| formula | system | method | remark | e²qQ/h (⁹¹Zr) [MHz] |
|---|---|---|---|---|
| baddeleyite (ZrO2) | molybdenum at the zirconium position, charge +1, spin 1/2, about C1 symmetry, nucleus: Zr with 7 O at 2.03 to 2.28 Å, 3.32 Å from the atom with the most spin | DD-PBE0 on HSE06 geometries | not checked against measurements | -25.5 |